First-principles data

## Y₃Ge₂ (100) (P4/mbm), film thickness 11.3 Å
HISS results
computed Eg: 0.00 eV

## RuCuAl₃ (I4mm)
MACE-MPA-0 (machine-learned potential) results
Voigt–Reuss–Hill shear modulus: 74.67 GPa
isotropic Young's modulus in the Voigt–Reuss–Hill (VRH) scheme: 192.9 GPa
stiffness matrix element C11: 212.4 GPa
stiffness matrix element C12: 125.9 GPa
stiffness matrix element C13: 107.2 GPa
stiffness matrix element C33: 293.6 GPa

## Ti₃Pt₂PdZn₂Al (010) (Amm2), film thickness 19.3 Å
HISS results
density of states within about 0.2 eV of the Fermi energy: 0.426 states/eV per atom

## Ca₂MgNi₄Sb₃ (P4̄m2), In_Mg defect, on 1 of 4 sublattice sites
PBEsol+DMFT results
largest paramagnetic-state d-shell local moment at long times: 0.099 μ_B
max. instantaneous d moment: 0.942 μ_B

## CuGaSi2O6 (R3), neutral Cu-on-Ga antisite, 40-atom cell, from the pure elements
r²SCAN+rVV10 results
remark: doubtful: it includes the strain energy of another functional's geometry
formation enthalpy: 1.56 eV

## MoMnGaC (112̄0) (P3̄m1), film thickness 4.4 Å
HSE12 results
remark: doubtful: it includes the strain energy of another functional's geometry
E_surf: 1.96 J/m²

## LaYPd2 (P4/mmm), neutral Pd-on-Y antisite, 32-atom cell
DFT (r2SCAN) results
density of states within about 0.4 eV of the Fermi energy: 0.638 states/eV per atom

## MnSn (101̄0) (P6/mmm), film thickness 7.7 Å
hybrid DFT (HSE06) results
electron work function: 4.23 eV

## TaRh₂ (001) (Cmcm), film thickness 7.8 Å
PET-MAD-S 1.6 (machine-learned potential) results
E_surf: 2.65 J/m²

## SrRuSn₃ (I4mm)
DFT (r2SCAN) results
ΔHf: -0.37 eV per atom

## BaCaPtAl (R3m)
PET-MAD-S 1.6 (machine-learned potential) results
incompressibility: 33 GPa

## Mg2CdHgSe4 (Cm)
PET-OMAD-S (machine-learned potential) results
energy of mixing ΔE_mix (reference states: Cd₃HgSe₄ and Mg₃HgSe₄, both in space group R3m): 1.540 meV/atom

## WTi₃O₈ (Pmm2), neutral V_O defect (site 4 of 6), periodic cell with 24 atoms
DFT (r2SCAN) results
total magnetization of the cell: 0.000 μ_B
highest spin moment of any atom: 0.000 μ_B

## Ba₂Ag₃ZnAl₄ (P4̄m2), neutral V_Ba defect, periodic cell with 40 atoms
hybrid DFT (HSE06) results
density of states within about 0.4 eV of the Fermi energy: 0.499 states/eV per atom

## ScRu₂P₂ (I4/mmm), neutral V_Ru defect, supercell size: 25 atoms, reference: pure elements
r²SCAN+SOC results
remark: doubtful: it includes the strain energy of another functional's geometry
formation enthalpy: 1.54 eV

## 4H-Ag (P63/mmc)
v2-sregTM results
density of states within about 0.4 eV of the Fermi energy: 0.262 states/eV per atom

## In3SbS6 (P21/m), Hf substituting for Sb, 1 in 4
hybrid DFT (HSE06) results
computed largest energy gap near the Fermi level: 1.377 eV
computed energy separation between the highest filled and lowest empty states: 0.000 eV

## GaAl2N2As (P3m1)
DFT (r2SCAN) results
density of states within about 0.4 eV of the Fermi energy: 0.104 states/eV per atom

## KTaO₃ (Pm3̄m), neutral Oᵢ defect, periodic cell with 40 atoms
DFT (r2SCAN) results
maximum host-atom displacement: 0.709 angstrom

## ScRhAu₂ (P4/mmm), neutral Au_Sc defect, periodic cell with 32 atoms
r²SCAN+SOC results
density of states within about 0.4 eV of the Fermi energy: 0.281 states/eV per atom

## Ti₂CSi MAX phase, Ga_Si defect, on 1 of 8 sublattice sites
mTASK results
density of states within about 0.4 eV of the Fermi energy: 0.325 states/eV per atom

## Pd₂Au₃In₂ (001) (C2/m), film thickness 13.2 Å
DFT (PBEsol) results
remark: doubtful
density of states within about 0.2 eV of the Fermi energy: 0.314 states/eV per atom

## BaMg₂Ag₂Ga₂ (112̄0) (R3̄m), film thickness 11.3 Å
BLYP results
remark: doubtful
density of states within about 0.2 eV of the Fermi energy: 0.572 states/eV per atom

## Ga₂Al₅P₄As₃ (R3m), Se_P defect (site 3 of 4), on 1 of 16 sublattice sites
r²SCAN+rVV10 results
energy of substitution: 0.76 eV

## HfZr₂TiO₈ (C2/m), neutral V_O defect (next to 1 Hf, 1 Ti and 1 Zr), periodic cell with 36 atoms
DD-r²SCANH+SOC results
computed largest energy gap near the Fermi level: 3.184 eV
computed energy separation between the highest filled and lowest empty states: 1.578 eV

## LaFe₃Ge₂ (P6₃/mmc), neutral Oᵢ defect, periodic cell with 36 atoms
hybrid DFT (HSE06) results
remark: doubtful: the cell's symmetry or starting geometry may have kept it from a lower structure
density of states within about 0.4 eV of the Fermi energy: 0.386 states/eV per atom

## 2H-SnS₂, vanadium incorporated on the Sn sublattice, on 1 of 9 sublattice sites
r²SCAN+D3(BJ) results
energy of substitution: -0.55 eV

## VNbO₄ (P4̄2₁m)
DFT (PBEsol) results
magnetization M: 0.33 μB per atom

## ScAlTa2O8 (Cmmm)
MACE-MPA-0 (machine-learned potential) results
incompressibility: 190 GPa

## Ba₂PbF₆ (001) (Immm), film thickness 19.2 Å
hybrid DFT (HSE06) results
computed minimum vertical band gap: 6.298 eV

## MgAu₅Cu₄ (P4/mmm), neutral Cu_Mg defect, periodic cell with 40 atoms
optB88-vdW results
density of states within about 0.4 eV of the Fermi energy: 0.290 states/eV per atom

## Sc₂S₃ (Fddd), Ti_Sc defect (site 1 of 2), on 1 of 16 sublattice sites
DFT (PBEsol) results
remark: doubtful
total magnetization of the cell: 0.177 μ_B
highest spin moment of any atom: 0.080 μ_B